Simulation summary

r²SCAN gives TlGaMo2O8 (space group P-3m1) a cell volume per atom of 17.0 A^3/atom.

HSE gives AlBO3 (space group P21/c) a calculated direct gap E_g^dir of 7.99 eV.

r2SCAN+rVV10 predicts that simple cubic Bi (space group Pm-3m) has a ΔH_f of 0.05 eV per atom.

r2SCAN+rVV10 predicts that NaNi2AlO6 (space group C2/c) has a calculated direct gap E_g^dir of 1.93 eV.

r²SCAN predicts that ScNbN2 (space group P63/mmc) has a crystal density of 6.38 g/cm^3, a ΔE vs. competing phases of -107 meV atom⁻¹ and a crystal binding energy relative to isolated atoms of 6.88 eV per atom.

r²SCAN predicts that ordered Zr2.5Ti1.5MoCu (space group P4mm) (remark: the magnetic order is undecided) has a magnetic moment of 0.08 μ_B/atom.

r²SCAN gives BaGaSiH (space group P-3m1) a r2SCAN high-frequency relative permittivity of 21.47.

r2SCAN+rVV10 predicts that SrMgGeF6 (space group Pmn21) has a magnetic moment of 0.00 μ_B/atom.